ZnO, fluorine-copper pair (F$_{O}$–Cu$_{Zn}$), charge +1, spin 1/2, about Cs symmetry, nucleus: Cu with 3 O at 1.87 to 1.90 Å, part of the defect and with the most spin
functional: DD-PBE0 on HSE06 geometries
remark: transition-metal guests' couplings missed their lab check; much of the isotropic part may be the PAW potential's error; the orbital term is left out, and may be large
⁶³Cu isotropic hyperfine constant: -239 MHz

β-Ga2O3 (C2/m), Cu on Ga's site, charge +1, spin 3/2, on the Ga site with 6 O at a mean 2.00 Å, about Cs symmetry, nucleus: Cu with 6 O at 1.94 to 2.03 Å, part of the defect and with the most spin
functional: r2SCAN on HSE06 geometries
remark: transition-metal guests' couplings missed their lab check; much of the isotropic part may be the PAW potential's error; the orbital term is left out, and may be large
⁶³Cu isotropic hyperfine constant: -176 MHz

rutile TiO2 (P42/mnm), Cu on Ti's site, charge -1, spin 1, about D2h symmetry, nucleus: Cu with 6 O at 1.99 Å, part of the defect and with the most spin
functional: HSE06
remark: transition-metal guests' couplings missed their lab check; much of the isotropic part may be the PAW potential's error; the orbital term is left out, and may be large
⁶³Cu isotropic hyperfine constant: -273 MHz

alpha-quartz SiO$_{2}$ (P3$_{2}$21, No. 154), copper-carbon pair (Cu$_{i}$–C$_{O}$), charge 0, spin 1/2, about C1 symmetry, nucleus: Cu with 1 C at 1.82 Å and 1 O at 1.94 Å, part of the defect, 1.82 Å from the atom with the most spin
functional: HSE06
remark: transition-metal guests' couplings missed their lab check; much of the isotropic part may be the PAW potential's error; the orbital term is left out, and may be large
⁶³Cu isotropic hyperfine constant: -171 MHz

zinc-blende SiGe (F-43m), interstitial Cu, an ordered alloy, charge 0, spin 1/2, about Td symmetry, nucleus: Cu with 4 Si at 2.45 Å and 6 Ge at 2.80 to 2.81 Å, part of the defect and with the most spin
functional: DD-PBE0 on HSE06 geometries
remark: transition-metal guests' couplings missed their lab check; probably depends on the cell's size
⁶³Cu isotropic hyperfine constant: 1707 MHz
axial hyperfine parameter b of copper-63 (A∥ = a$_{iso}$ + 2b): 0.00 MHz

diamond cubic Si (Fd-3m), Cu on Si's site, charge -2, spin 1/2, about Cs symmetry, nucleus: Cu with 4 Si at 2.27 to 2.31 Å, part of the defect, 2.31 Å from the atom with the most spin
functional: DD-PBE0 on HSE06 geometries
remark: transition-metal guests' couplings missed their lab check; much of the isotropic part may be the PAW potential's error; the orbital term is left out, and may be large
⁶³Cu isotropic hyperfine constant: -27.9 MHz

monoclinic HfO$_{2}$, substitutional copper on the hafnium site (Cu$_{Hf}$), charge +1, spin 1, about C1 symmetry, nucleus: Cu with 4 O at 1.80 to 1.84 Å, part of the defect, 1.84 Å from the atom with the most spin
functional: r2SCAN on HSE06 geometries
remark: transition-metal guests' couplings missed their lab check; a lower, rearranged state exists; the ground state is unsure
⁶³Cu isotropic hyperfine constant: -47.9 MHz
axial hyperfine parameter b of copper-63 (A∥ = a$_{iso}$ + 2b): 11.4 MHz

monoclinic ZrO$_{2}$, substitutional copper on the zirconium site (Cu$_{Zr}$), charge +1, spin 1, about C1 symmetry, nucleus: Cu with 4 O at 1.80 to 1.84 Å, part of the defect, 1.84 Å from the atom with the most spin
functional: DD-PBE0 on HSE06 geometries
remark: transition-metal guests' couplings missed their lab check; a lower, rearranged state exists
⁶³Cu isotropic hyperfine constant: -48.2 MHz
axial hyperfine parameter b of copper-63 (A∥ = a$_{iso}$ + 2b): 9.10 MHz

Si2N2O (Cmc21), Cu on Si's site, charge +1, spin 2, about C1 symmetry, nucleus: Cu with 1 O at 1.78 Å and 3 N at 1.85 to 1.97 Å, part of the defect and with the most spin
functional: HSE06
remark: transition-metal guests' couplings missed their lab check; much of the isotropic part may be the PAW potential's error; the orbital term is left out, and may be large
⁶³Cu isotropic hyperfine constant: -130 MHz

alpha-Al2O3 (R-3c), interstitial Cu, charge +3, spin 1, about S6 symmetry, nucleus: Cu with 6 O at 1.92 Å, part of the defect and with the most spin
functional: PBEsol on HSE06 geometries
remark: transition-metal guests' couplings missed their lab check; much of the isotropic part may be the PAW potential's error; the orbital term is left out, and may be large
⁶³Cu isotropic hyperfine constant: -174 MHz

GaN, substitutional copper on the gallium site (Cu$_{Ga}$), charge +1, spin 3/2, about C3v symmetry, nucleus: Cu with 4 N at 1.96 Å, part of the defect and with the most spin
functional: DD-PBE0 on HSE06 geometries
remark: transition-metal guests' couplings missed their lab check; much of the isotropic part may be the PAW potential's error; the orbital term is left out, and may be large
⁶³Cu isotropic hyperfine constant: -230 MHz

4H-SiC (P63mc), Cu on Si's site, 4H polytype, charge 0, spin 3/2, on the hexagonal site of Si, about C3v symmetry, nucleus: Cu with 4 C at 2.01 to 2.02 Å, part of the defect and with the most spin
functional: r2SCAN on HSE06 geometries
remark: transition-metal guests' couplings missed their lab check; much of the isotropic part may be the PAW potential's error; the orbital term is left out, and may be large
⁶³Cu isotropic hyperfine constant: -134 MHz

tetragonal SrTiO$_{3}$, substitutional copper on the titanium site (Cu$_{Ti}$), charge -2, spin 1/2, about C1 symmetry, nucleus: Cu with 6 O at 1.98 to 2.11 Å, part of the defect and with the most spin
functional: HSE06
remark: transition-metal guests' couplings missed their lab check; much of the isotropic part may be the PAW potential's error; some of the distortion may be the host's own; the orbital term is left out, and may be large
⁶³Cu isotropic hyperfine constant: -226 MHz